DFT results

underdense amorphous InGaZnO4 of density 4.75 g/cm³, Zn atom (bonded to 4 O at 1.91 to 2.07 Å), melt-quench model no. 1, without defects by r²SCAN with semicore states (remark: such values missed their lab check; a learned potential made the glass) → C_Q(⁶⁷Zn) -12.7 MHz